[r2SCAN meta-GGA] TaPd (space group P4/nmm): average volume per atom = 16.4 Å³/atom
[r2SCAN+D3(BJ)] He (space group Fm-3m), at 4 GPa (remark: doubtful: two programs disagree under rVV10): average volume per atom = 8.6 Å³/atom
[BEEF-vdW] Mo3MnSn2C2 (space group P3m1, No. 156), in the unit cell of Mo3MnGa2C2: calculated energy band gap = 0.00 eV
[r2SCAN meta-GGA] Ag2GeSSe2 (space group Cmc21, No. 36), +2.4% equibiaxial strain in (001): strain energy per atom = 6.101 meV atom⁻¹, avg. in-plane stress (+ = tension) = 1.656 GPa
[B3PW91] ZnTa2O6 (space group P42/mnm): onset of the high-absorption region (α ≥ 10/μm) = 5.216 eV, R at 589 nm = 13.83 %, refractive index at 589 nm = 2.184, k (589 nm) = 0.000, refractive index at 193 nm = 2.901, k (193 nm) = 1.422
[HSE06 hybrid DFT] Zr3NbCN3 (space group Amm2, No. 38): average volume per atom = 11.8 Å³/atom
[r2SCAN meta-GGA] MnCu2Ga (space group Fm-3m, No. 225), initialized in the I4/mmm phase: density ρ = 8.059 g/cm³, nearest-neighbor distance averaged over all atoms = 2.563 angstrom, unit-cell parameter a = 5.920 angstrom, minimum Cu–neighbor distance d_min = 2.563 angstrom
[r2SCAN+rVV10] WPt2Co (space group Cmcm, No. 63): magnetic moment per atom = 0.50 μ_B/atom